Task: estimate the Tersoff (force field) result for monoclinic Ge2Si5 [No. 8] (at 2 gigapascals).
Answer: cell volume per atom 20.3 Å³/atom